clean platinum (111) surface, reaction RuCp2 → C10H9Ru* + H* (dissociative adsorption), 1.07 nm² cell by r²SCAN+rVV10 (remark: its electronic state is in doubt; the saddle covers only a later part of the step) → q_Bader of the reacting Pt atom at the TS 0.05 e, q_Bader of the reacting C atom at the TS -0.14 e, q_Bader of the reacting H atom at the TS 0.04 e
hafnium orthosilicate [I4₁/amd], substitutional Ti on the Si site by r²SCAN (remark: the spin is unsure) → number of singly occupied orbitals in the 0 charge state 0.0, number of singly occupied orbitals in the -1 charge state 1, number of singly occupied orbitals in the -2 charge state 2, on-site magnetic moment of Ti in the -1 charge state, integrated over the PAW sphere 0.79 μB, on-site magnetic moment of Ti in the -2 charge state, integrated over the PAW sphere 1.33 μB
chd adsorbed on Si-terminated Mo3Si(110), chd: 1,3-cyclohexadiene by rev-vdW-DF2 → adsorption-induced change in zero-point energy 0.02 eV, net adsorbate charge (Bader partitioning of the electron density) -1.11 e, work function change upon adsorption at one adsorbate per 1.35 nm² -0.45 eV, highest adsorbate normal-mode frequency (harmonic approximation) 3045 cm⁻¹
the fcc Cu(111) / 11 atomic planes of N-terminated rock-salt TiN(111) / fcc Cu(111) junction, listed from the bottom up, matched at 13:9:13 surface cells, strained by up to 1%, each crystal's close-packed rows turned from the last one's by 14° then 14°, the two leads aligned by r²SCAN (remark: an idealized interface) → Bader charge transfer per unit area, bottom Cu (positive when this Cu donates electrons) 4.5 e/nm², TiN net Bader charge per unit interface area -8.9 e/nm², net Bader charge of the upper Cu normalised to interface area 4.5 e/nm²
cadmium(II) sulfide [P6₃mc], slip by 1/3[-12-10] on the (10-10) plane, between atomic planes 2.35 Å apart, under 2% tensile biaxial strain in the plane by PBEsol on r²SCAN geometries (remark: not checked against measurements) → unstable stacking fault energy γ_usf with in-plane relaxation also allowed 606 mJ/m²
Br–Zr pair (neutral atoms, isolated), lowest electronic state found, the interaction energy over the bare nuclei's repulsion by scalar-relativistic r²SCAN (remark: not checked against measurements) → Coulomb screening function at an internuclear distance of 0.3 Å 0.132, Coulomb screening function at an internuclear distance of 0.35 Å 0.103, Coulomb screening function at an internuclear distance of 0.4 Å 0.0818, Coulomb screening function at an internuclear distance of 0.45 Å 0.0667, Coulomb screening function at an internuclear distance of 0.5 Å 0.0545, Coulomb screening function at an internuclear distance of 0.6 Å 0.0348
amorphous In-Ga-Zn-O (In:Ga:Zn = 5:1:3), In atom (bonded to 5 O at 2.06 to 2.28 Å), defect-free, quenched sample 3 by r²SCAN with semicore states (remark: such values missed their lab check, which had only other elements; a learned potential made the glass) → C_Q(¹¹⁵In) -220 MHz
gas-phase ion-pair formation e⁻ + Ti(NMe2) → Ti⁺ + NMe2⁻ + e⁻ by PBE0-D3(BJ)//ωB97X-D3(BJ) (remark: not checked against measurements; a ground state's spin is unsure) → thermodynamic energy threshold E_thr at 0 K 9.12 eV
wurtzite AlN alloyed with In at 8.33% of the cation sites, stress-free, one quasi-random Al44In4N48 cell, lowest unconstrained path found for polarization reversal in 48 formula units by r²SCAN+rVV10 (remark: not checked against measurements) → polarization reversal barrier 92.8 meV per formula unit
an isolated pair of neutral As and Tc atoms, lowest electronic state found, relative to the separate atoms by scalar-relativistic r²SCAN (remark: not checked against measurements) → potential energy of interaction with the atoms 0.7 Å apart 653.5 eV, potential energy of interaction with the atoms 0.8 Å apart 398.8 eV, potential energy of interaction with the atoms 0.9 Å apart 252.1 eV
V–Cr pair (neutral atoms, isolated), lowest electronic state found, head-on collision, by centre-of-mass energy by scalar-relativistic LDA (remark: not checked against measurements) → minimum approach distance at an energy of 1 eV 1.305 Å, minimum approach distance at an energy of 3 eV 1.268 Å, minimum approach distance at an energy of 10 eV 1.185 Å, minimum approach distance at an energy of 30 eV 1.056 Å, minimum approach distance at an energy of 100 eV 0.864 Å, minimum approach distance at an energy of 300 eV 0.685 Å
Au_5 cluster on α-cristobalite SiO₂(101) with 4.9 single silanols per nm², lowest form found, unreacted with the surface by GGA-PBEsol (remark: the same calculation in r2SCAN+rVV10 missed its lab check) → average adatom–adatom binding energy per atom of the cluster, isolated-adatom reference (positive = attractive) 1.70 eV, ΔE per atom relative to bulk metal 1.58 eV, energy released per atom on forming the adsorbed cluster from free gas-phase atoms (positive if exothermic) 2.15 eV, fragmentation energy into adsorbed clusters of 3 and 2 atoms 1.56 eV
wurtzite GaN with Lu on 33.3% of the cation sites, (0001) film at +3% biaxial strain, one quasi-random Ga32Lu16N48 cell by GGA-PBEsol (remark: not checked against measurements) → cell parameter a 3.460 Å, c-axis lattice parameter 5.090 Å
amorphous InGaZnO₄, O atom (bonded to 2 In, 1 Ga and 1 Zn; 3.19 Å from the defect) at an O vacancy holding two H (charge 0; as two H on metals; the missing O was bonded to 1 In and 2 Ga; nearest metals Ga at 2.0 Å, Ga at 2.0 Å, In at 2.4 Å, Zn at 2.9 Å and Zn at 3.0 Å) by r²SCAN (remark: not checked against measurements; a learned potential made the glass; with the core hole its sign may differ) → O 1s BE shift (initial state only) vs. mean O BE of the defect-free film -0.03 eV, defect-induced initial-state shift in the O 1s binding energy of the same atom 0.01 eV
hydroxylated monoclinic HfO2(-111), with 2.3 terminal OH and 2.3 bridging OH per nm², O atom (bonded to H and C, and to Hf of the surface; donating an H bond to O) of intact adsorbed EtOH, coverage 0.76 per nm² by PBEsol ΔSCF on r²SCAN+rVV10 geometries (remark: not checked against measurements) → core-level O 1s binding-energy shift (relative to O bonded to H and C in gaseous EtOH) -1.00 eV
cubic diamond (carbon), Au substitutional, charge -1, 2 unpaired electrons, no free-carrier scattering, 1e20 defects/cm³ by HSE06 (partly with r²SCAN force constants) + T-matrix and Boltzmann transport (remark: the same calculation in r2SCAN missed its lab check on dopants that give free carriers; leaves out scattering by the defect's spin or reorientation; rough, as its spin state depends on the k-points) → κ_lat(200 K) 276 W m⁻¹ K⁻¹, κ_lat(400 K) 337 W m⁻¹ K⁻¹, κ_lat(600 K) 343 W m⁻¹ K⁻¹
decomposition of surface-bound Mo(C₂H₅)Cl₃ to surface-bound Mo(C₂H₄)Cl₃ and hydrogen adatom on Mo(110) by harmonic transition-state theory on rev-vdW-DF2 (remark: this method missed its lab check on barriers) → lg(k_rev/s⁻¹) at 300 °C, site-normalised, unit coverages 1.1
tetragonal WSi₂(112) slab with one atom of its terminating Si plane replaced by C, C relaxes off the site by r²SCAN+rVV10 on rescaled rev-vdW-DF2 geometries (remark: the same calculation in rev-vdW-DF2 missed its lab check on pure metals) → formation energy of substitutional C at the Si site with respect to CH₄(g) − 2 H₂(g) and Si(s) 2.95 eV, segregation energy relative to the equivalent site 4.4 Å below the surface (negative if this site is favored) -1.95 eV
amorphous In-Ga-Zn-O (In:Ga:Zn = 5:1:6), nearest metal to an H on metal at an O vacancy holding one H (charge +1) by r²SCAN (remark: such values missed their lab check, which had only other elements; a learned potential made the glass) → ¹¹⁵In C_Q magnitude (mean of 4 In sites) 305 MHz, magnitude of the ¹¹⁵In NQCC C_Q, lowest of 4 In-occupied sites 199 MHz, ¹¹⁵In nuclear quadrupole coupling constant C_Q (absolute value, maximum over 4 indium sites) 430 MHz, ¹¹⁵In C_Q magnitude std. dev. (1σ, 4 In sites) 113 MHz
the reaction CFO* → CO* + F* on Rh(211) by rev-vdW-DF2 (remark: this method missed its lab check; the saddle is mainly another motion than the bond's breaking) → activation energy (Ea) relative to the adsorbed reactant state 0.39 eV
amorphous ternary oxide containing indium and gallium in a mole ratio of 2 to 1, O vacancy (charge +1; the missing O was bonded to 2 In and 2 Ga; nearest metals In at 1.8 Å, Ga at 2.0 Å, In at 2.3 Å, Ga at 2.8 Å and Ga at 3.4 Å) by r²SCAN (remark: not checked against measurements; a learned potential made the glass; it may ionize in a larger cell; this form is never the stable one in HSE06) → standard deviation of the full EPR spectrum due to In, Ga and H hyperfine splittings 294.0 mT, standard deviation σ of the entire In, Ga and H hyperfine pattern in ESR after removing the nucleus with the largest contribution 53.1 mT, normalized participation ratio of the spin density (~180-atom cell) 0.068
Ru(0001), with a quarter layer of O in hcp hollows (2×2), O atom (bonded to C, and to Ru of the surface; one of 2 alike) of intact adsorbed RuCpEt(CO)2, coverage 0.99 per nm² by r²SCAN ΔSCF on r²SCAN+rVV10 geometries (remark: its lab check passed, but had no case like this; at best metastable, as a reacted form is lower) → BE(O 1s) relative to the Fermi edge with single-line experimental calibration 531.13 eV
clean C54-TiSi₂(001), O atom (bonded to Si and Ti of the surface) of reacted N2O (split into N2 (on Ti) and O (on Si and Ti)), coverage 0.64 per nm² by r²SCAN ΔSCF on r²SCAN+rVV10 geometries (remark: not checked against measurements; the thin slab distorts; the surface is metastable, as it has a lower form; other products may be lower) → O 1s BE shift (after adding the work function of the surface without adsorbates, reference: O attached to N in N₂O vapor) -8.17 eV, initial-state component of the O 1s binding energy shift with respect to O bound to N in gaseous N₂O, vacuum-referenced by adding the adsorbate-free surface's work function -3.42 eV, screening term in ΔEB(O 1s) relative to N-bound O in N₂O(g), with the adsorbate-free work function φ added to the Fermi-referenced EB -4.75 eV
isolated Mo atom on suspended defect-free single-layer 2H-WSe₂, strained 6% biaxially in tension by RPBE on r²SCAN+rVV10 geometries (remark: the same calculation in r2SCAN+rVV10 missed its lab check; may not be converged) → ETS (through-sheet penetration, free atom = 0) -0.53 eV
gas-phase reaction Al(N(CH3)2)Cl2 → Al(CH3NCH2)Cl2 + H by RPBE//PBE0-D3(BJ) (remark: not checked against measurements) → ΔH_rxn at 298 K 354.4 kJ/mol
first transition state in the aqueous oxidation of the Si-C bond of Si(OH)3-CH3 (a cluster model of a low-k organosilicate) by H2O2 with F⁻, 3 further explicit waters, etchant at 1 mol/L, its parts already together, multistep oxidation; at this point: Si-O forms and H transfer by ωB97M-V/SMD//B3LYP-D4 → WBI of the Si–C bond to the leaving group 0.79, intrinsic atomic orbital partial charge on the central silicon atom 1.78 e, charge of the departing C atom in the intrinsic atomic orbital basis -0.92 e, WBI of the forming Si–O bond 0.26
decomposition of surface-bound CH₂NCH to surface-bound CHNCH and hydrogen adatom on Ir(111) by r²SCAN+rVV10//rev-vdW-DF2 (remark: not checked against measurements) → ΔE_rxn (species adsorbed separately) 0.22 eV
scission of surface-bound Al(CH₃)₂Cl into surface-bound Al(CH₃)Cl and CH₃ on the Al/Ni termination of NiAl(110) by harmonic transition-state theory on RPBE//rev-vdW-DF2 → log10 of the forward rate constant in s⁻¹ at 200 °C 9.2, log10 of the forward rate constant in s⁻¹ at 300 °C 9.8, log10 of the forward rate constant in s⁻¹ at 400 °C 10.2, lg(k_rev/s⁻¹) at 300 °C, site-normalised, unit coverages 11.3, log₁₀ of the surface reaction probability per collision from the gas phase at 300 °C -5.8
MAX-phase AlTi₂N, r2SCAN structure by PBEsol + Boltzmann transport with a constant mean free path (remark: not checked against measurements) → transverse orbital magnetoresistance Δρ/ρ at Bλ = 100 T nm (averaged over three axes) 1.2 %, transverse orbital magnetoresistance Δρ/ρ at Bλ = 1000 T nm (averaged over three axes) 36 %, longitudinal Lorentz-force magnetoresistance Δρ/ρ0 (three-axis mean, B × mean free path = 100 T nm) 0.48 %, longitudinal Lorentz-force magnetoresistance Δρ/ρ0 (three-axis mean, B × mean free path = 1000 T nm) 12 %
(-201)-oriented freestanding β-Ga₂O₃ (C2/m) film 6 cation layers thick, indexed on a 12.2 × 3.0 × 5.8 Å cell, 2×1 cell, with 1 NH3 taken up on each face per 45 Å² cell by r²SCAN+rVV10 (remark: not checked against measurements; sensitive to the arrangement of H) → (d_1,2 − d_bulk)/d_bulk for cation planes numbered from the face with higher E_vac 4.5 %, (d_2,3 − d_bulk)/d_bulk for cation planes numbered from the face with higher E_vac 0.2 %, (d_3,4 − d_bulk)/d_bulk for cation planes numbered from the face with higher E_vac -0.2 %, (d_4,5 − d_bulk)/d_bulk for cation planes numbered from the face with higher E_vac 0.1 %, (d_5,6 − d_bulk)/d_bulk for cation planes numbered from the face with higher E_vac 4.0 %
the aqueous cleavage of the Si-O bond of Si(OSiH3)2(OH)-OSiH3 (a cluster model of SiO2) by HF with H3O⁺, 3 further explicit waters, etchant at 1 mol/L, its parts already together, associative path by LC-ωPBE-D3(BJ)/SMD//B3LYP-D4 (remark: this method missed its lab check; in ωB97M-V/SMD it lies below a neighboring minimum, so is no barrier from that side) → ΔG(TS3, Si–O cleavage) vs. separated reactants at 25 °C 42.2 kJ/mol
pristine (100) surface of TiN, reaction APTES → Si(OEt)2(C3H8N)* + OEt* (APTES = (3-aminopropyl)triethoxysilane), 1.16 nm² cell by r²SCAN+rVV10 (remark: not checked against measurements; the product is barely a minimum) → reaction energy from the separated reactants to the adsorbed products -2.12 eV